Cl2 adsorbed on Si(100)-(2×1), with one NH2 and one H on each dimer, and every NH2 on the same side of the row, coverage 0.85 per nm², intact by r2SCAN+rVV10 (remark: at best metastable, as a reacted form is lower in r2SCAN+rVV10) → length of the shortest adsorbate-to-surface Cl-N bond 2.25 angstrom, minimum H-bond length, surface N-H···Cl (H···acceptor distance) 2.58 angstrom, maximum change in Cl–Cl bond length upon adsorption 0.173 angstrom